{"compound": "TiO2(B)", "system": "(100) biaxial strain, ε = +1.5%", "method": "MACE-MPA-0 (machine-learned potential)", "E_strain [meV atom⁻¹]": 4.007, "mean in-plane stress σ_∥ (positive = tensile) [GPa]": 3.372}
{"compound": "PbSnSSe", "space_group": "Pm", "system": "(001) biaxial strain, ε = -1%", "method": "GW (G₀W₀@PBE)", "calculated minimum direct band gap [eV]": 1.026}